First-principles data

LiNiH3 (space group Pm-3m), neutral H vacancy, 40-atom cell | DFT (PBEsol) (remark: doubtful) | N(E) within ~0.4 eV of E_F 0.167 states/eV per atom
tetragonal EuZn2Sn2 (space group P4/nmm), neutral tin monovacancy (5-fold site), periodic cell with 30 atoms | DFT (PBEsol) | N(E) within ~0.4 eV of E_F 1.281 states/eV per atom | spin polarization near the Fermi level 76.55 % | net spin magnetisation per cell 41.5 μB | largest on-site spin moment 6.871 μB